{"compound": "BrCdS2Sb", "space_group": "#12", "method": "r2SCAN+SOC", "undoped carriers of each sign (900 K) [per cm³]": 3.1e+15}
{"compound": "AsP3Si2Zn2", "space_group": "#5", "method": "r2SCAN+SOC", "undoped carriers of each sign (900 K) [per cm³]": 8.6e+15}
{"compound": "titanium cobalt phosphide (TiCoP)", "space_group": "#62", "method": "r2SCAN+SOC", "remark": "The undoped crystal's own electrons and holes change the coefficient by 10 μV/K or more up to 10²¹ per cm³ at 300 K, up to 10²¹ at 600 K and up to 10²¹ at 900 K, and the second set's often at heavier doping and lower temperature too. Those values, of which some even have their sign reversed, hang on the overlap, and on giving electrons and holes the same relaxation time. r2SCAN can close a real gap. HSE06 gives these bands no gap", "undoped carriers of each sign (300 K) [per cm³]": 2.8e+20, "undoped carriers of each sign (600 K) [per cm³]": 5.6e+20, "undoped carriers of each sign (900 K) [per cm³]": 9.9e+20}
{"compound": "2H-CuInO2", "space_group": "P63/mmc", "method": "r2SCAN+SOC", "remark": "The undoped crystal's own electrons and holes change the coefficient by 10 μV/K or more up to 10¹⁹ per cm³ at 600 K and up to 10²⁰ at 900 K, and the second set's often at heavier doping and lower temperature too. Those values, of which some even have their sign reversed, hang on the gap, and on giving electrons and holes the same relaxation time. r2SCAN usually makes a gap too narrow. HSE06 gives these bands a gap of 1.68 eV", "undoped carriers of each sign (600 K) [per cm³]": 4e+17, "undoped carriers of each sign (900 K) [per cm³]": 5.6e+18}
{"compound": "Ge3NaP3", "space_group": "#26", "method": "HSE06+SOC", "undoped carriers of each sign (900 K) [per cm³]": 1.4e+15}
{"compound": "cadmium zinc telluride (CdZnTe2)", "space_group": "#160", "method": "HSE06+SOC", "undoped carriers of each sign (900 K) [per cm³]": 2.6e+15}
{"compound": "Ag2MgSnSe4", "space_group": "I-42m", "method": "r2SCAN+SOC", "remark": "The undoped crystal's own electrons and holes change the coefficient by 10 μV/K or more up to 10¹⁸ per cm³ at 600 K and up to 10¹⁹ at 900 K, and the second set's often at heavier doping and lower temperature too. Those values, of which some even have their sign reversed, hang on the gap, and on giving electrons and holes the same relaxation time. r2SCAN usually makes a gap too narrow. HSE06 gives these bands a gap of 0.97 eV", "undoped carriers of each sign (300 K) [per cm³]": 1e+15, "undoped carriers of each sign (600 K) [per cm³]": 2.7e+17, "undoped carriers of each sign (900 K) [per cm³]": 2.5e+18}
{"compound": "Hg4S3Se", "space_group": "#31", "method": "r2SCAN+SOC", "remark": "The undoped crystal's own electrons and holes change the coefficient by 10 μV/K or more up to 10¹⁹ per cm³ at 300 K, up to 10²⁰ at 600 K and up to 10²⁰ at 900 K, and the second set's often at heavier doping and lower temperature too. Those values, of which some even have their sign reversed, hang on the overlap, and on giving electrons and holes the same relaxation time. r2SCAN can close a real gap", "undoped carriers of each sign (300 K) [per cm³]": 1.8e+18, "undoped carriers of each sign (600 K) [per cm³]": 6.1e+18, "undoped carriers of each sign (900 K) [per cm³]": 1.4e+19}